Simulation summary

Formula; Case; Method; Remark; Defect-induced band shift in cation layer 1 with respect to the Fermi level [eV]; Defect-induced band shift in cation layer 2 with respect to the Fermi level [eV]; Defect-induced band shift in cation layer 3 with respect to the Fermi level [eV]; Defect-induced band shift in cation layer 4 with respect to the Fermi level [eV]; Defect-induced band shift in cation layer 5 with respect to the Fermi level [eV]; Defect-induced band shift in cation layer 6 with respect to the Fermi level [eV]
short-circuited Pt(111)/Pca2_1-Hf0.5Zr0.5O2(001)/Pt(111) heterostructure; 8 cation planes thick, ordered alloy, fcc Pt strained to fit the film, abrupt single-domain model, polarization counted from cubic fluorite, polarized from bottom to top, with one O moved from the film's outermost layer into the electrode at the top interface, one per 53 Å², neutral cell, planes counted from the interface that the polarization points away from; r²SCAN+rVV10; "not checked against measurements; the electrode is strained by up to 5.7%"; -0.10; -0.16; -0.23; -0.30; -0.37; -0.42
short-circuited IrAl(110)/Hf0.5Zr0.5O2(001)/IrAl(110) capacitor with a ferroelectric Pca2_1 film; 8 cation planes thick, ordered alloy, CsCl-type IrAl strained to fit the film, abrupt single-domain model, polarization counted from cubic fluorite, polarized from bottom to top, with one O vacancy in the outermost layer at the bottom interface, one per 79 Å², neutral cell, planes counted from the interface that the polarization points away from; r²SCAN+rVV10; not checked against measurements; -0.02; -0.06; -0.01; 0.00; 0.00; 0.00
ferroelectric Pca2_1 Hf0.5Zr0.5O2(001) film sandwiched between Ti-terminated TiN(111) electrodes under short-circuit conditions; 8 cation planes thick, ordered alloy, rock-salt TiN strained to fit the film, abrupt single-domain model, polarization counted from cubic fluorite, polarized from bottom to top, with one O moved from the film's outermost layer into the electrode at the bottom interface, one per 79 Å², neutral cell, planes counted from the interface that the polarization points away from; r²SCAN+rVV10; "not checked against measurements; an electrode reconstructed; the vacancy moved or changed its form; the defect is spread over several sites; the film became distorted at an interface"; 0.10; 0.06; 0.06; 0.04; 0.02; 0.01
short-circuited Ru(0001)/Pca2_1-Hf0.5Zr0.5O2(111)/Ru(0001) heterostructure; 6 cation planes thick, ordered alloy, hcp Ru strained to fit the film, abrupt single-domain model, polarization counted from cubic fluorite, polarized from bottom to top, with one O vacancy just above cation plane 1 from the bottom (by its place in the cubic fluorite), on a site that is threefold in the bulk, one per 45 Å², neutral cell, planes counted from the interface that the polarization points away from; r²SCAN+rVV10; not checked against measurements; -0.22; -0.12; -0.11; -0.07; -0.04; -0.01
a shorted capacitor of polar (Pca21) Hf0.5Zr0.5O2 (001) between Mo(110) electrodes; 8 cation planes thick, ordered alloy, bcc Mo strained to fit the film, abrupt single-domain model, polarization counted from cubic fluorite, polarized from bottom to top, with one O vacancy between cation planes 2 and 3 from the bottom, on a site that is threefold in the bulk, one per 79 Å², neutral cell, planes counted from the interface that the polarization points away from; r²SCAN+rVV10; not checked against measurements; -0.20; -0.54; -0.52; -0.40; -0.28; -0.20
MFM capacitor at 0 V (ferroelectric: Pca21 Hf0.5Zr0.5O2 (001), both electrodes: Si-terminated MoSi2 (001)); 8 cation planes thick, ordered alloy, tetragonal MoSi2 strained to fit the film, abrupt single-domain model, polarization counted from cubic fluorite, polarized from bottom to top, with one O moved from the film's outermost layer into the electrode at the bottom interface, one per 53 Å², neutral cell, planes counted from the interface that the polarization points away from; r²SCAN+rVV10; not checked against measurements; -0.20; -0.24; -0.20; -0.17; -0.13; -0.09
short-circuited Ru(0001)/Pca2_1-HfO2(111)/Ru(0001) heterostructure; 6 cation planes thick, hcp Ru strained to fit the film, abrupt single-domain model, polarization counted from cubic fluorite, polarized from bottom to top, with one O vacancy in the outermost layer at the bottom interface, one per 45 Å², neutral cell, planes counted from the interface that the polarization points away from; r²SCAN+rVV10; not checked against measurements; -0.04; -0.14; -0.10; -0.07; -0.03; -0.01
a shorted capacitor of polar (Pca21) Hf0.5Zr0.5O2 (001) between RhAl(110) electrodes; 8 cation planes thick, ordered alloy, CsCl-type RhAl strained to fit the film, abrupt single-domain model, polarization counted from cubic fluorite, polarized from bottom to top, with one O vacancy in the outermost layer at the bottom interface, one per 79 Å², neutral cell, planes counted from the interface that the polarization points away from; r²SCAN+rVV10; not checked against measurements; -0.10; -0.08; -0.07; -0.04; -0.02; -0.01
a shorted capacitor of polar (Pca21) Hf0.5Zr0.5O2 (001) between RuAl(110) electrodes; 8 cation planes thick, ordered alloy, CsCl-type RuAl strained to fit the film, abrupt single-domain model, polarization counted from cubic fluorite, polarized from bottom to top, with one O vacancy in the outermost layer at the bottom interface, one per 79 Å², neutral cell, planes counted from the interface that the polarization points away from; r²SCAN+rVV10; not checked against measurements; 0.03; -0.07; -0.06; -0.05; -0.04; -0.03
a shorted capacitor of wurtzite AlN (0001) between IrAl(110) electrodes; 8 cation planes thick, CsCl-type IrAl strained to fit the film, abrupt single-domain model, polarized from bottom to top, with one N moved from the film's outermost layer into the electrode at the top interface, one per 83 Å², neutral cell, planes counted from the interface that the polarization points away from; r²SCAN+rVV10; "not checked against measurements; the electrode is strained by up to 5.8%"; 0.03; -0.01; -0.04; -0.08; -0.11; -0.15
a shorted capacitor of wurtzite Al0.67Sc0.33N (0001) between Si-ended NiSi2(111) electrodes; 8 cation planes thick, ordered alloy with zigzag chains of the rarer cation, fluorite-type NiSi2 strained to fit the film, abrupt single-domain model, polarized from bottom to top, with one N vacancy in the outermost layer at the bottom interface, one per 83 Å², neutral cell, planes counted from the interface that the polarization points away from; r²SCAN+rVV10; not checked against measurements; -0.05; 0.07; 0.06; 0.04; 0.03; 0.03